PET-OMat-S (machine-learned potential) predicts that RuTe6V3 (R-3) (remark: not the ground state) has a formation energy per atom of -0.2 eV atom⁻¹.
DFT (LDA) gives In3Zn2 (P4/mbm) a formation energy per atom of 0.1 eV atom⁻¹.
DFT-HSE06 predicts that AgAu2Zn (P4/mmm) (remark: doubtful: it includes the strain energy of another functional's geometry) has a formation energy per atom of -0.2 eV atom⁻¹.
DFT-HSE06 gives CuPd4 (I4/mmm) (remark: doubtful: it includes the strain energy of another functional's geometry) a formation energy per atom of -0.1 eV atom⁻¹.
DFT-r2SCAN gives CdS2TeZn2 (Imm2) a formation energy per atom of -0.8 eV atom⁻¹.
DFT-r2SCAN predicts that Br4FeTl (Pnna) (remark: not the ground state) has a formation energy per atom of -1.0 eV atom⁻¹.
r²SCAN+D3(BJ) predicts that Nb5OSe (Cmmm) has a formation energy per atom of -0.7 eV atom⁻¹.
PET-OMat-S (machine-learned potential) gives Zr3Pt3ZnAl2 (Amm2) a formation energy per atom of -1.0 eV atom⁻¹.
DFT-PBEsol predicts that As2Ga3N (Cmc21) has a formation energy per atom of -0.3 eV atom⁻¹.
DFT-PBEsol predicts that MgCdZn3Te5 (R3m) has a formation energy per atom of -0.5 eV atom⁻¹.
DFT-r2SCAN gives Ge3In8O4Si (C2) a formation energy per atom of -0.6 eV atom⁻¹.
DFT-HSE06 gives MgCoZn12 (C2/m) (remark: doubtful: it includes the strain energy of another functional's geometry) a formation energy per atom of 0.0 eV atom⁻¹.
DFT-PBEsol gives KRhSe2 (R3m) a formation energy per atom of -0.7 eV atom⁻¹.
r²SCAN+SOC gives WIrRh (P21/m) (remark: doubtful: it includes the strain energy of another functional's geometry) a formation energy per atom of -0.3 eV atom⁻¹.
In experiments on O4SiZn2 (willemite, R-3), the formation enthalpy is -1636.5 kJ/mol, or -2.423 eV/atom (298 K). r²SCAN+rVV10 predicts that O4SiZn2-V has a formation energy per atom of -2.2 eV atom⁻¹.
DFT-r2SCAN predicts that AlCu2Pt (I-4m2) has a formation energy per atom of -0.5 eV atom⁻¹.
MACE-MPA-0 (machine-learned potential) predicts that Y3GaSe2 (Immm) has a formation energy per atom of -1.4 eV atom⁻¹.
PET-OMat-S (machine-learned potential) gives Ag4Al3GaTe8 (Cm) a formation energy per atom of -0.3 eV atom⁻¹.
DFT-r2SCAN predicts that C4Hf4MoN2Nb (C2) has a formation energy per atom of -1.0 eV atom⁻¹.
DFT-HSE06 gives ScPtGe (Pnma) (remark: doubtful: it includes the strain energy of another functional's geometry) a formation energy per atom of -1.2 eV atom⁻¹.
DFT-PBEsol predicts that Heusler ScPd2Al (Fm-3m) has a formation energy per atom of -1.0 eV atom⁻¹.
DFT-PBEsol predicts that CoCuSn2 (P-6m2) has a formation energy per atom of -0.1 eV atom⁻¹.
DFT-HSE06 gives Pt5Ru3 (P4/mmm) (remark: doubtful: it includes the strain energy of another functional's geometry) a formation energy per atom of 0.0 eV atom⁻¹.
MACE-MPA-0 (machine-learned potential) predicts that NbP8Ta3 (P1) has a formation energy per atom of -0.6 eV atom⁻¹.
DFT (LDA) gives a 2D sheet of MoS3SeW (Pmc21) (1 layer) (remark: doubtful: it includes the strain energy of another functional's geometry) a formation energy per atom of -0.9 eV atom⁻¹.
DFT-PBEsol gives Ag6In2Ni3 (C2/m) a formation energy per atom of 0.1 eV atom⁻¹.
DFT-PBEsol predicts that C5Nb4V (C2/m) has a formation energy per atom of -0.6 eV atom⁻¹.
AM05 predicts that Fe4Pt3Ni7 (P4/mmm) has a formation energy per atom of 0.0 eV atom⁻¹.
r²SCAN+rVV10 predicts that MoNiSi (Pnma) (remark: doubtful: it includes the strain energy of another functional's geometry) has a formation energy per atom of -0.5 eV atom⁻¹.
r²SCAN+SOC predicts that GaInTe3 (Cc) (remark: doubtful: it includes the strain energy of another functional's geometry) has a formation energy per atom of -0.4 eV atom⁻¹.
In the lab, BP (phase not stated) shows a formation enthalpy of -27.6 kcal/mol (298 K, crystalline, fluorine bomb calorimetry). DFT-r2SCAN predicts that BP (P42/mnm) has a formation energy per atom of -0.3 eV atom⁻¹.
DFT-PBEsol predicts that Ba8Mg2InSn (I4/mmm) has a formation energy per atom of -0.2 eV atom⁻¹.